Computed values

Calculations on the aqueous cleavage of the Si-C bond of SiF3-CH3 (a cluster model of a low-k organosilicate) by H3PO4 (3 further explicit waters, etchant at 1 mol/L, associative path) with ωB97M-V/SMD//B3LYP-D4 (remark: this method missed its lab check) yield an electronic energy of the adduct intermediate relative to the separated reactants of -23.8 kJ/mol.